First-principles data

[PBE+D3(BJ)] 1T-HfS2, -1.5% isotropic strain within the (0001) plane: (0001) out-of-plane strain = 0.528 %
[DFT-PBEsol] 1T-RhTe2 (space group P-3m1), -2.4% biaxial strain in the (0001) plane: (0001) out-of-plane strain = 2.823 %
[DFT-r2SCAN] WMo2 (space group P-3m1), +0.5% isotropic strain within the (0001) plane: (0001) out-of-plane strain = -0.420 %
[DFT-PBEsol] RuCo2Ni2Si10 (space group R-3m), +2% biaxial strain in the (0001) plane: (0001) out-of-plane strain = -1.610 %
[DFT-PBEsol] Sc2Ni2SnS (space group R3m), -1% biaxial strain in the (0001) plane: (0001) out-of-plane strain = 0.669 %
[PBE+D3(BJ)] TaNbS3Se (space group P3m1), -0.8% isotropic strain within the (0001) plane: (0001) out-of-plane strain = 0.219 %
[DFT-r2SCAN] hcp Lu, +3% isotropic strain within the (0001) plane: (0001) out-of-plane strain = -1.197 %
[DFT-PBEsol] GaAl6N7 (space group R3m), -3% biaxial strain in the (0001) plane: (0001) out-of-plane strain = 1.176 %
[DFT-PBE] LaGdO3 (space group P3m1), -2% biaxial strain in the (0001) plane: (0001) out-of-plane strain = 2.281 %
[PBE+D3(BJ)] W3SnSSe7 (space group P3m1), -0.8% isotropic strain within the (0001) plane: (0001) out-of-plane strain = 0.294 %
[DFT-PBEsol] CrTiSiN (space group R3m), -1% biaxial strain in the (0001) plane: (0001) out-of-plane strain = 0.859 %
[DFT-PBE] GeSi13 (space group R3m), +2% biaxial strain in the (0001) plane: (0001) out-of-plane strain = -0.765 %
[rev-vdW-DF2] GeBi4Te7 (space group P-3m1), +1% isotropic strain within the (0001) plane: (0001) out-of-plane strain = -1.108 %
[DFT-PBE] rhombohedral Al4C3, +1.6% isotropic strain within the (0001) plane: (0001) out-of-plane strain = -0.461 %
[DFT-PBEsol] MgZn5O6 (space group P3m1), +2% biaxial strain in the (0001) plane: (0001) out-of-plane strain = -2.177 %
[DFT-r2SCAN] Cd4ZnS3Se2 (space group R3m), +2.4% isotropic strain within the (0001) plane: (0001) out-of-plane strain = -1.941 %
[DFT-r2SCAN] Ta3Nb5N8 (space group P3m1), -1.6% biaxial strain in the (0001) plane: (0001) out-of-plane strain = 0.580 %
[DFT-PBEsol] InAlN2 (space group P3m1), +3% isotropic strain within the (0001) plane: (0001) out-of-plane strain = -2.099 %
[DFT-PBEsol] ZnSiO3 (space group R32), +1% isotropic strain within the (0001) plane: (0001) out-of-plane strain = -0.533 %
[DFT-PBE] InScNP (space group P3m1), +1.5% isotropic strain within the (0001) plane: (0001) out-of-plane strain = -1.249 %
[DFT-PBEsol] Ba3Si6N4O9 (space group P3), -1.5% isotropic strain within the (0001) plane: (0001) out-of-plane strain = 1.404 %
[DFT-PBEsol] MgZnTe2 (space group P3m1), +2.4% isotropic strain within the (0001) plane: (0001) out-of-plane strain = -1.657 %
[DFT-PBE] InGaO3 (space group P6_3/mmc), +1.6% isotropic strain within the (0001) plane: (0001) out-of-plane strain = -1.524 %
[DFT-r2SCAN] GeSb2Se2Te2 (space group R-3m), +1.5% isotropic strain within the (0001) plane: (0001) out-of-plane strain = -1.515 %
[DFT-r2SCAN] MoRu3 (space group P63/mmc), +3% biaxial strain in the (0001) plane: (0001) out-of-plane strain = -2.035 %
[DFT-PBE] Hf5C2N3 (space group R-3m), +1.2% isotropic strain within the (0001) plane: (0001) out-of-plane strain = -0.700 %
[DFT-PBEsol] CdHgZn2Se4 (space group P3m1), +1% biaxial strain in the (0001) plane: (0001) out-of-plane strain = -0.731 %
[DFT-PBE] LiAgNb2O6 (space group R3), +1.2% isotropic strain within the (0001) plane: (0001) out-of-plane strain = -1.283 %
[DFT-PBEsol] In2MnFeO6 (space group P-6m2), +3% biaxial strain in the (0001) plane: (0001) out-of-plane strain = -3.141 %
[DFT-PBEsol] In2GeGa2Te5 (space group R3m), -1.5% biaxial strain in the (0001) plane: (0001) out-of-plane strain = 1.759 %
[DFT-PBEsol] Y2Sc3In2N7 (space group R3m), -1% isotropic strain within the (0001) plane: (0001) out-of-plane strain = 0.551 %
[DFT-PBE] HgZnSn2O6 (space group R3), +1.2% biaxial strain in the (0001) plane: (0001) out-of-plane strain = -1.058 %